{"formula": "bare Mo(110) versus amorphous SiO2 with 4.1 OH per nm²", "case": "initial uptake of tricarbonyl(cycloheptatriene)molybdenum after the inhibitor bis(dimethylamino)dimethylsilane (100 Pa; a layer with a one-molecule gap in each cell wherever it stays), precursor at 10 Pa", "xc": "transition-state theory on r2SCAN+rVV10 (no better than guessing on published processes)", "remark": "this method missed its lab check on sticking probabilities; first steps on ideal surfaces, not a film's selectivity; one patch of a glass that a learned potential made; the limits are for a further step that takes 1 s or no time; the slab has a lower form; this approach missed its lab check on selectivity; uptake on Mo(110) may be too high; uptake on SiO2 is rough", "lower limit of log10 of the uptake rate on Mo(110) over that on SiO2 (150 °C)": 15.1, "lower limit of log10 of the uptake rate on Mo(110) over that on SiO2 (250 °C)": 13.2, "lower limit of log10 of the uptake rate on Mo(110) over that on SiO2 (350 °C)": 11.9, "upper limit of log10 of the uptake rate on Mo(110) over that on SiO2 (150 °C)": 17.3, "upper limit of log10 of the uptake rate on Mo(110) over that on SiO2 (250 °C)": 16.6, "upper limit of log10 of the uptake rate on Mo(110) over that on SiO2 (350 °C)": 14.6}